First-principles data

Crystal & Space group & Functional & Average distance from K to its 5 nearest neighbors [angstrom] \\
\hline
K1 Ni1 O2 Rb1 & Cmcm, no. 63 & DFT (PBE) & 2.905 \\